Computed values

CePtAl2 (Cmcm)
functional: DFT (r2SCAN)
aluminum 3p occupation number per atom: 2.1
occupied Al 3p band centre relative to E_F: -2.91 eV

V3Ni2Ir3 (Immm)
functional: DFT (r2SCAN)
average Bader volume of V: 9.0 Å³
average Bader volume of Ni: 11.3 Å³
average Bader volume of Ir: 17.9 Å³

RbAsCl6 (F-43m)
functional: r²SCAN+rVV10
distance to the convex hull: 23 meV atom⁻¹
E_coh per atom: 2.58 eV atom⁻¹
crystal density: 2.68 g/cc

Bi2IrSe4Cl (C2/m)
functional: r²SCAN+rVV10
average Bader volume of Bi: 22.9 Å³
average Bader volume of Ir: 18.0 Å³
average Bader volume of Se: 25.2 Å³
average Bader volume of Cl: 26.2 Å³